Compound & Space group & System & Functional & Result \\
\hline
TiSi & Cmmm & +3% biaxial strain in the (001) plane & r²SCAN & density of states within about 0.2 eV of the Fermi level 0.571 states/eV per atom; mean in-plane stress, positive in tension 5.664 GPa \\
orthorhombic Fe$_{3}$Co$_{3}$Pb$_{2}$C$_{2}$ (iron cobalt lead carbide) & No. 47 & - & PBEsol & density of states within about 0.2 eV of the Fermi level 1.057 states/eV per atom; spin polarisation near the Fermi level -14.99 %; largest spin moment on one atom 1.530 μB \\
tetragonal Ru-Co-Ni compound Ru$_{2}$Co$_{5}$Ni & No. 123 & cell parameters taken from Fe$_{2}$Co$_{5}$Ni & PBEsol & density of states within about 0.2 eV of the Fermi level 1.368 states/eV per atom; spin polarisation near the Fermi level -16.91 %; largest spin moment on one atom 1.501 μB \\
hexagonal TiMoN$_{2}$ (titanium molybdenum nitride) & No. 194 & (0001) biaxial strain, ε = -1% & PBEsol & density of states within about 0.2 eV of the Fermi level 0.576 states/eV per atom; energy relative to the unstrained cell 4.553 meV/atom; mean in-plane stress, positive in tension -7.347 GPa \\
orthorhombic Ba-Sn compound BaSn & No. 63 & - & WC & density of states within about 0.2 eV of the Fermi level 0.407 states/eV per atom \\
HfZr2TiSi4 & Pm & +1.6% biaxial strain in the (100) plane & PBE & density of states within about 0.2 eV of the Fermi level 0.267 states/eV per atom \\
cubic RbW$_{2}$O$_{6}$ (rubidium tungsten oxide) & No. 225 & (001) biaxial strain, ε = -1.5% & PBEsol & density of states within about 0.2 eV of the Fermi level 0.141 states/eV per atom; energy relative to the unstrained cell 11.81 meV/atom; mean in-plane stress, positive in tension -9.777 GPa \\
SnSi3C2Ge2 & Pm & +1.6% biaxial strain in the (010) plane, other dimensions held & r²SCAN & density of states within about 0.2 eV of the Fermi level 0.039 states/eV per atom; energy relative to the unstrained cell 7.670 meV/atom; mean in-plane stress, positive in tension 4.570 GPa \\
orthorhombic Na-Au compound Na$_{4}$Au$_{3}$ & No. 65 & (001) biaxial strain, ε = +1% & revPBE & density of states within about 0.2 eV of the Fermi level 0.259 states/eV per atom \\
monoclinic TiPt$_{2}$NiSi$_{4}$ (titanium platinum nickel silicide) & No. 6 & uniaxial strain ∥ [010]: +2% & LDA & density of states within about 0.2 eV of the Fermi level 0.576 states/eV per atom \\
tetragonal BaTi$_{3}$O$_{6}$ (barium titanium oxide) & No. 123 & - & PBEsol & density of states within about 0.2 eV of the Fermi level 0.425 states/eV per atom; spin polarisation near the Fermi level 61.61 %; largest spin moment on one atom 1.372 μB \\
Zr2CN & P4/mmm & +3% biaxial strain in the (100) plane & r²SCAN & density of states within about 0.2 eV of the Fermi level 0.255 states/eV per atom; mean Fermi velocity 8.152 10⁵ m/s; energy relative to the unstrained cell 36.39 meV/atom; mean in-plane stress, positive in tension 14.76 GPa \\